{"formula": "ordered PbS0.25Se0.25Te0.5(010) surface", "sg": "Cm, monoclinic", "case": "4.4 Å thick layer", "xc": "sX-LDA", "E_vac − E_CBM [eV]": 3.51}
{"formula": "ordered Hf0.5Ti0.5GeO4", "sg": "Cm, monoclinic", "case": "neutral Ti-on-Ge antisite defect (Ti_Ge) (site 2 of 2), 36 atoms per supercell, pure elements as reference", "xc": "OFR2", "remark": "doubtful: it includes the strain energy of another functional's geometry", "formation enthalpy [eV]": -4.66}
{"formula": "Ta2Si", "sg": "I4/mcm, tetragonal", "case": "Sn at the Si position (Sn_Si), 1 out of 8", "xc": "optB88-vdW", "electronic density of states near the Fermi level (within about 0.4 eV) [states/eV per atom]": 0.621}
{"formula": "Sc3C", "sg": "R-3m, rhombohedral", "xc": "MACE-MPA-0 (machine-learned potential)", "formation energy from the elements [eV atom⁻¹]": -0.30}
{"formula": "CaAu4Ag2", "sg": "I4/mmm", "xc": "DFT-PBEsol", "formation energy from the elements [eV atom⁻¹]": -0.33}
{"formula": "Ir2Sn", "sg": "Pnma, orthorhombic", "xc": "DFT-PBEsol", "atomic volume [Å³/atom]": 15.9}
{"formula": "MgNiO3", "sg": "R-3, rhombohedral", "case": "neutral native O interstitial (O_i), 40-atom simulation cell", "xc": "DFT (LDA)", "calculated largest gap near E_F [eV]": 0.992, "calculated E_gap (HOMO-LUMO) [eV]": 0.992}
{"formula": "Mo5Ag", "sg": "C2/m", "case": "neutral Ag-on-Mo antisite (site 3 of 3), 36-atom cell", "xc": "BEEF-vdW", "electronic density of states near the Fermi level (within about 0.4 eV) [states/eV per atom]": 0.695}
{"formula": "Y2RuNi3Si4", "sg": "P-4m2", "case": "Mn substituting for Ni (4-fold site), 1 in 12", "xc": "r2SCAN+rVV10", "energy of substitution [eV]": 0.60}
{"formula": "CsTlCdTiO4", "sg": "I-4, tetragonal", "xc": "r2SCAN50+SOC", "median energy of optical excitations [eV]": 10.89}
{"formula": "CaRh2GeP", "sg": "I4mm, tetragonal", "xc": "SevenNet-0 (machine-learned potential)", "formation energy from the elements [eV atom⁻¹]": -0.92}
{"formula": "Ga2SnI6", "sg": "R3, rhombohedral", "case": "sheet, layer number N = 1", "xc": "PET-MAD-S 1.6 (machine-learned potential)", "remark": "doubtful: it includes the strain energy of another functional's geometry", "formation energy from the elements [eV atom⁻¹]": -0.70}
{"formula": "Mg2AgPd3Zn2", "sg": "Fmmm", "xc": "PET-OMat-S (machine-learned potential)", "atomic volume [Å³/atom]": 15.6}
{"formula": "ordered In0.75Ga0.25P0.5As0.5", "sg": "R3m, rhombohedral", "case": "Se at the P position (Se_P) (site 1 of 4), 1 out of 12", "xc": "DFT-r2SCAN", "energy of substitution [eV]": 0.19}
{"formula": "HfZn3Al2Ga", "sg": "C2/m, monoclinic", "xc": "HSEsol", "calculated E_g [eV]": 0.00}
{"formula": "ScMo2Al4", "sg": "I4/mmm, tetragonal", "xc": "MS0", "formation energy from the elements [eV atom⁻¹]": -0.37}
{"formula": "Pd3Ag7", "sg": "P-1, triclinic", "case": "Pt at the Ag position (Pt_Ag) (site 3 of 4), 1 out of 21", "xc": "DFT-r2SCAN", "electronic density of states near the Fermi level (within about 0.4 eV) [states/eV per atom]": 0.288}
{"formula": "Nb3Au", "sg": "Pm-3n, cubic", "case": "Cr at the Nb position (Cr_Nb), 1 out of 24", "xc": "DFT-PBEsol", "electronic density of states near the Fermi level (within about 0.4 eV) [states/eV per atom]": 1.139, "spin polarization around the Fermi energy [%]": 0.02, "net spin magnetisation per cell [μB]": 2.536, "maximum local spin moment [μB]": 1.815}
{"formula": "BaHfS3", "sg": "Cmmm, orthorhombic", "case": "vanadium at the Hf position, 1 out of 6", "xc": "DFT-PBEsol", "calculated E_gap (HOMO-LUMO) [eV]": 0.000}
{"formula": "Tl2TiCl2Br4(110) surface", "sg": "C2/m, monoclinic", "case": "11.5 Å thick layer", "xc": "HISS+SOC", "remark": "doubtful: it includes the strain energy of another functional's geometry", "γ_surf [J/m2]": 0.03}
{"formula": "MnCo2Se6", "sg": "C2/m", "xc": "PBEsol+DMFT", "max. long-lived d moment (PM state) [μB]": 3.096, "largest instantaneous d-shell magnetic moment [μB]": 3.343}
{"formula": "Ti5C2N3", "sg": "Immm, orthorhombic", "xc": "DFT-PBEsol", "atomic volume [Å³/atom]": 9.5}
{"formula": "MgLa2MoO6", "sg": "R-3", "xc": "r2SCAN+rVV10", "electronic density of states near the Fermi level (within about 0.4 eV) [states/eV per atom]": 0.302, "spin polarization around the Fermi energy [%]": 100, "maximum local spin moment [μB]": 1.197}
{"formula": "Rb2MgCl2I2(100) surface", "sg": "I4/mmm, tetragonal", "case": "10.2 Å thick layer", "xc": "DFT-r2SCAN", "E_vac − E_CBM [eV]": 1.67}
{"formula": "ordered Ga0.2Al0.8As0.2Sb0.8", "sg": "R3m, rhombohedral", "xc": "DFT-PBEsol", "remark": "without LO-TO splitting", "ω_max(Γ) [cm⁻¹]": 350}
{"formula": "double perovskite Ba2CdWO6", "case": "Ga at the Cd position (Ga_Cd), 1 out of 4", "xc": "DFT (LDA)", "remark": "doubtful", "net spin magnetisation per cell [μB]": 0.191, "maximum local spin moment [μB]": 0.044}
{"formula": "Ba4ZnAl", "sg": "P4/mmm, tetragonal", "case": "neutral native Ba interstitial (Ba_i), 24 atoms per supercell, pure elements as reference", "xc": "TM", "remark": "doubtful: it includes the strain energy of another functional's geometry", "formation enthalpy [eV]": 0.90}
{"formula": "K2UO4(001) surface", "sg": "I4/mmm, tetragonal", "case": "13.2 Å thick layer", "xc": "DFT-r2SCAN", "IP [eV]": 4.17}
{"formula": "CsNaHgF6(11-20) surface", "sg": "P312, trigonal", "case": "11.8 Å thick layer", "xc": "DFT-PBEsol", "γ_surf [J/m2]": 0.20}
{"formula": "Nb2CN", "sg": "P-6m2, hexagonal", "case": "Si at the C position (Si_C), 1 out of 8", "xc": "DFT-r2SCAN", "energy of substitution [eV]": 4.10}
{"formula": "BiGaSe3", "sg": "P-1, triclinic", "case": "neutral F interstitial (F_i), 30 atoms per supercell, pure elements as reference", "xc": "DFT-r2SCAN", "remark": "doubtful: it includes the strain energy of another functional's geometry", "formation enthalpy [eV]": -2.33}
{"formula": "Au3Ge2(010) surface", "sg": "P-1, triclinic", "case": "10.5 Å thick layer", "xc": "DFT-PBEsol", "electronic density of states near the Fermi level (within about 0.2 eV) [states/eV per atom]": 0.437}